First-principles data

Crystal; Space group; Theory; Atomic volume [Å^3/atom]
Al2In2NSb3; Pmm2; DFT (PBE); 27